Computed values

Calculations on the reaction SiH2Cl* → SiHCl* + H* (decomposition of an adsorbed fragment; the group's H moves to a surface Si atom that is three or more bonds from its site, and its Si atom bonds to a surface Si atom that is two bonds from its site) at the two atoms of one dimer (Si-SiH2Cl and Si-Cl) on otherwise clean Si(001)-2×1 (2.36 nm² cell) with RPBE//r²SCAN+rVV10 (remark: not checked against measurements; a bare dimer is flat rather than buckled in some state; the reference surface relaxed to a lower form) yield a ΔEr (product at best site found) of -0.81 eV.

With harmonic transition-state theory on RPBE//rev-vdW-DF2, we obtain for the reaction MoHCp2Cl* → MoCp2Cl* + H* on Mo(110) (remark: an adsorbate's ring lies on the surface, and has nearly left its metal) a decadic logarithm of the forward rate coefficient in s⁻¹ at 200 °C of 11.2, a decadic logarithm of the forward rate coefficient in s⁻¹ at 300 °C of 11.6, a decadic logarithm of the forward rate coefficient in s⁻¹ at 400 °C of 11.8 and a log10(k_rev/s⁻¹) at 300 °C, per site at unit coverages of 11.2.

With DD-RSH-CAM, we obtain for the Ar interstitial in zinc-blende ZnSe (remark: the carriers may be the host's own; a lower state may be missing; this method missed its lab check) a q_max (stable charge states) of 2 e and a lowest thermodynamically stable charge state of 0.00 e.

With r²SCAN on HSE06 geometries, we obtain for Ge on C's site next to O on C's site in C (Fd-3m) (charge +1, spin 1/2, about Cs symmetry, nucleus: C with 3 C at 1.48 to 1.50 Å, with the most spin) (remark: in a test radical the isotropic part was over 25% off the all-electron value) an isotropic HFCC for ¹³C of 187 MHz and a ¹³C anisotropic hyperfine parameter b (A∥ = a + 2b) of 79.6 MHz.